DFT results

- hexagonal Mg3Y3Pt2Al (P-62m, no. 189), (10-10) slab, film thickness 6.4 Å: mBEEF work function 3.15 eV
- BaAu4As2, (100) film, about 12 Å thick (on the ordered crystal's own axes): GGA-PBEsol density of states within about 0.2 eV of the Fermi level 0.329 states/eV per atom
- monoclinic CuBiO3 (P21/c, no. 14): HISS calculated band gap 2.28 eV
- tetragonal CrTi2ZrN4 (I4/mmm, no. 139), Vac_Zr^{×} defect, 32-atom cell, chemical potentials of the pure elements: r²SCAN formation energy 3.48 eV
- Ga5PAs3Sb (Imm2), (010) surface, 4.0 Å film: HSE calculated band gap 1.70 eV
- InGaTe2 (P-3m1), sheet, 3 layers: HISS (remark: doubtful) electron affinity 4.00 eV
- tetragonal W2RuAl5 (P4/mmm, no. 123), Zn_Al defect (next to 8 Al and 4 W), on 1 of 20 sublattice sites: r²SCAN+SOC density of states within about 0.4 eV of the Fermi level 0.535 states/eV per atom
- Fr4Zn2Cd2SbAs3 (Imm2): r²SCAN volume 36.0 Å³/atom
- Ta3W2Mo (Cmmm), (010) surface, 13.6 Å film: GGA-PBEsol surface energy 3.07 J/m2
- SrMg4La (F-43m), neutral Mg interstitial, 24-atom cell: r²SCAN largest shift of a host atom 0.771 Å
- NaBeP (P63/mmc), (11-20) surface, 9.2 Å film: DFT-LDA calculated smallest direct gap 1.683 eV
- monoclinic ordered PbS0.2Se0.6Te0.2 (Cm, no. 8), Vac_Se^{×} defect (site 1 of 3), supercell size: 30 atoms: GGA-PBEsol calculated gap between filled and empty levels 0.193 eV, calculated widest gap near the Fermi level 0.292 eV
- trigonal CrHfAs2 (P-3m1, no. 164), vanadium at the hafnium position, on 1 of 8 sublattice sites: PBEsol+DMFT largest lasting moment of a d shell in the paramagnet 3.216 μB, largest instantaneous moment of a d shell 3.480 μB
- monoclinic ZrTa2WC4 (C2/m, no. 12): r²SCAN density 12.57 g/cm³, mean distance to the nearest neighbour 2.210 Å, lattice constant a 10.53 Å, lattice constant b 3.168 Å, lattice constant c 5.508 Å, β of the conventional cell 99.99 °
- zinc-blende BePo, Po_Be^{×} defect, 32-atom host supercell, Po-rich regime: r²SCAN formation energy 3.47 eV
- monoclinic Na2ZrSe3 (C2/m, no. 12), Mg_Na defect (site 1 of 3), on 1 of 12 sublattice sites: SOGGA (remark: doubtful: it includes the strain energy of another functional's geometry) substitution energy 0.43 eV
- hexagonal Mg3Ir2RhIn3 (P-62m, no. 189), B_i^{×} defect, 27-atom cell, chemical potentials of the pure elements: HSE (remark: doubtful: it includes the strain energy of another functional's geometry) formation energy -0.74 eV
- Rh5Zn (P4/mmm), (101) surface, 13.1 Å film: EV93 work function 4.01 eV
- hexagonal BaAgP (P63/mmc, no. 194): SevenNet-l3i5 (machine-learned potential) formation energy -0.76 eV/atom
- hexagonal Ta2NiAl3 (P63/mmc, no. 194), (10-10) slab, film thickness 13.2 Å: GGA-PBEsol calculated band gap 0.00 eV
- orthorhombic V5B2Ge (Fmmm, no. 69), Zn_Ge defect, on 1 of 4 sublattice sites: r²SCAN density of states within about 0.4 eV of the Fermi level 0.512 states/eV per atom
- monoclinic ZnAu2F8 (P21/c, no. 14), Hg_Zn defect, on 1 of 4 sublattice sites: DD-RSH-CAM calculated widest gap near the Fermi level 7.531 eV, calculated gap between filled and empty levels 7.531 eV
- orthorhombic Fe6CoPt (Pmmm, no. 47), Al_Co defect, on 1 of 4 sublattice sites: GGA-PBEsol density of states within about 0.4 eV of the Fermi level 0.838 states/eV per atom, spin polarisation near the Fermi level -40.33 %, largest spin moment on one atom 2.766 μB
- tetragonal UAsS (P4/nmm, no. 129), Vac_S^{×} defect, supercell size: 24 atoms: GGA-PBEsol mean outward shift of the defect site's first shell of neighbours 0.015 Å, largest shift of a host atom 0.041 Å
- Mg4Au5Cu (P4/mmm), Li substituting for Mg (8-fold site), 1 in 16: GGA-PBEsol density of states within about 0.4 eV of the Fermi level 0.270 states/eV per atom
- cubic RbCuH2 (Fd-3m, no. 227): GGA-PBEsol hole mass (harmonic mean over directions) 0.685 m_e, shear modulus (Hill average) 24.58 GPa, Young's modulus (Hill average) 61.54 GPa, Poisson's ratio (Hill average) 0.252, longitudinal speed of sound in a polycrystal 4.122 km/s, transverse speed of sound in a polycrystal 2.373 km/s
- orthorhombic In5GaP4Sb2 (C222, no. 21), Vac_In^{×} defect (site 1 of 3), 24-atom cell, chemical potentials of the pure elements: r²SCAN+SOC (remark: doubtful) formation energy 2.73 eV
- B13C2 (R-3m), N substituting for B (next to 6 B), 1.92% N: r²SCAN lattice constant a 5.622 Å, lattice constant c 12.09 Å, mean distance from the doped site to its 6 nearest neighbours 1.783 Å, change in volume per atom -0.774 %
- La3ZnO (Imma), neutral La-on-Zn antisite, 30-atom cell: r²SCAN+SOC density of states within about 0.4 eV of the Fermi level 0.726 states/eV per atom
- tetragonal ScPt2In (P4/mmm, no. 123), (110) slab, film thickness 21.9 Å: r²SCAN+SOC density of states within about 0.2 eV of the Fermi level 0.377 states/eV per atom
- monoclinic ordered W0.25Mo0.75Se1.5Te0.5 (Pm, no. 6), Sb_Te defect (next to 2 Mo and 1 W), on 1 of 4 sublattice sites: r²SCAN+rVV10 lattice constant a 5.823 Å, lattice constant b 3.318 Å, lattice constant c 13.60 Å, mean distance from the doped site to its 3 nearest neighbours 2.772 Å, change in volume per atom -0.456 %
- trigonal W3ReS7Se (P3m1, no. 156): r²SCAN+D3(BJ) lattice constant a 3.167 Å, lattice constant c 25.05 Å